Q: What does PBE+U give for barium nickel vanadium oxide (Ba<sub>5</sub>Ni<sub>2</sub>VO<sub>10</sub>) (space group I4/mmm, tetragonal)?
A: The largest local magnetic moment (spin contribution) is 1.510 μ_B.

Task: estimate the SOGGA result for C42F28 (space group P-1).
Answer: calculated band-gap energy 1.35 eV

Q: What does rVV10 give for C<sub>10</sub>H<sub>6</sub>Tl<sub>2</sub>F<sub>4</sub>N<sub>4</sub> (space group C2/m, monoclinic) (at 1 GPa)?
A: The volume is 11.7 Å³ per atom.

Q: What does PBEsol+D3 give for cesium rubidium gold antimonide (CsRb<sub>2</sub>Au<sub>3</sub>Sb<sub>2</sub>) (space group R-3m, rhombohedral) (remark: doubtful)?
A: The reciprocal of the direction-averaged inverse hole effective mass is 0.428 m_e.

Task: estimate the vdW-DF2 result for Ge<sub>5</sub>Si<sub>4</sub>C<sub>3</sub> (space group Pm, monoclinic) (+1.8% shear strain between [001] and [010]).
Answer: density of states within about 0.4 eV of the Fermi energy 0.065 states/eV per atom

Q: What does r2SCAN+D4 give for lutetium trifluoride (space group Pm-3m, cubic)?
A: The volume is 19.5 Å³ per atom.

Q: What does r2SCAN give for Mn3Fe2Co2 (space group R3m)?
A: The density of states within about 0.2 eV of the Fermi energy is 1.420 states/eV per atom.

Q: What does PET-OMat-S (machine-learned potential) give for BaBe2CdB2O6F2 (space group P-3)?
A: The lowest optical phonon frequency at Γ (imaginary shown as negative) is 76.88 1/cm.

Task: estimate the HSE06 result for magnesium cadmium oxide (MgCd<sub>3</sub>O<sub>4</sub>) (space group Cmmm, orthorhombic) (Cmmm order).
Answer: calculated band-gap energy 1.34 eV

Q: What does r2SCAN+D3(BJ) give for WRe2S6 (space group P-6m2)?
A: The density of states within about 0.2 eV of the Fermi energy is 0.689 states/eV per atom.

Task: estimate the PBEsol result for the Ti-Ir-In compound TiIr<sub>4</sub>In<sub>3</sub> (space group I4/mmm, tetragonal).
Answer: density of states within about 0.2 eV of the Fermi energy 0.356 states/eV per atom

Q: What does r2SCAN give for HfFeBC (space group P4/nmm, tetragonal) (+3% biaxial strain in the (001) plane) (remark: not the ground state)?
A: The density of states within about 0.2 eV of the Fermi energy is 0.408 states/eV per atom, the spin polarization P close to the Fermi level is -19.80 % and the largest local magnetic moment (spin contribution) is 1.948 μ_B.

Q: What does r2SCAN+rVV10 give for RuW<sub>3</sub>Ni<sub>2</sub>Ag<sub>2</sub>Al<sub>8</sub> (space group Fmmm, orthorhombic) (on the lattice of RuW3Ni2Cu2Al8)?
A: The density of states within about 0.4 eV of the Fermi energy is 0.409 states/eV per atom.

Task: estimate the r2SCAN+D3(BJ) result for In<sub>5</sub>Ga<sub>3</sub>Te<sub>4</sub>Se<sub>4</sub> (space group P3m1, trigonal) (-1% biaxial strain in the (0001) plane).
Answer: volume 30.3 Å³ per atom

Task: estimate the r2SCAN result for indium gallium aluminum phosphide (In<sub>2</sub>Ga<sub>3</sub>Al<sub>2</sub>P<sub>7</sub>) (space group R3m, rhombohedral) (-0.75% uniaxial strain along [1-100]).
Answer: m<sub>e</sub>* 0.38 m_e

Task: estimate the r2SCAN+rVV10 result for W<sub>3</sub>Se<sub>2</sub>Te<sub>4</sub> (space group P-6m2, hexagonal).
Answer: E<sub>form</sub> -0.22 eV/atom

Q: What does PBEsol give for rhombohedral cadmium metastannate (-1.2% uniaxial strain along [1-100]) (remark: doubtful)?
A: The reciprocal of the direction-averaged inverse hole effective mass is 2.554 m_e.

Q: What does PBEsol give for LaInTeSe (space group R3m, rhombohedral)?
A: The E<sub>form</sub> is -1.15 eV/atom.

Task: estimate the r2SCAN+rVV10 result for sodium cobalt iridium telluride (Na<sub>4</sub>Co<sub>3</sub>IrTe<sub>8</sub>) (space group R-3m, rhombohedral).
Answer: density of states within about 0.4 eV of the Fermi energy 0.286 states/eV per atom

Task: estimate the r2SCAN+D3(BJ) result for CS2 (space group P-3m1).
Answer: calculated band-gap energy 0.00 eV

Task: estimate the OFR2 result for the Cr-W-Re compound Cr<sub>3</sub>W<sub>6</sub>Re<sub>2</sub> (space group C2/m, monoclinic).
Answer: density of states within about 0.4 eV of the Fermi energy 0.832 states/eV per atom

Q: What does EAM (force field) give for the Zr-Ni compound ZrNi<sub>7</sub> (space group P-6m2, hexagonal)?
A: The c<sub>44</sub> is 45.61 GPa, the VRH Poisson's ratio is 0.329, the longitudinal sound speed in the polycrystalline material is 5.233 km/s, the speed of sound (shear waves, polycrystal) is 2.641 km/s and the Debye characteristic temperature from elastic data is 386.9 K.

Q: What does SG4 give for molybdenum hafnium carbide (Mo<sub>2</sub>Hf<sub>2</sub>C<sub>3</sub>) (space group R3m, rhombohedral)?
A: The density of states within about 0.2 eV of the Fermi energy is 0.504 states/eV per atom.

Q: What does LDA+U give for BaNiTe<sub>2</sub>O<sub>8</sub> (space group R-3, rhombohedral) (spins 120° spiral)?
A: The magnetic moment per atom is 0.00 Bohr magnetons per atom.